First-principles data

When a complex of a vacancy on the oxygen sublattice and a tantalum dopant on a zirconium site in monoclinic zirconium dioxide (space group P21/c, No. 14) (charge -1, on the O site with 4 Zr at 2.15 to 2.27 Å, atom: Zr with 6 O at 2.11 to 2.23 Å, 2.1 Å from the defect) is calculated with r²SCAN (remark: the vacancy's electrons may be shared out unevenly), the Bader charge of Zr (ground state) is 2.33 e and the change in the Bader charge of Zr (from the perfect crystal) is -0.33 e.